First-principles data

Within optB88-vdW//rev-vdW-DF2, adsorbed PF3 on Rh(111) with preadsorbed O at 6.0 atoms/nm² (1.01 nm² cell) (remark: the same calculation in rev-vdW-DF2 missed its lab check on clean surfaces) is found to have an Ead (negative = bound) of -1.76 eV and a ΔΔE_ads vs. clean surface (positive = weaker binding) of 0.05 eV.
pyridine adsorbed on bare InP(110) (coverage 0.68 per nm², intact) was studied in RPBE-D3//r²SCAN+rVV10 (remark: the same calculation in r2SCAN+rVV10 missed its lab check), where its energy of adsorption, negative when adsorption is favorable equals -1.01 eV.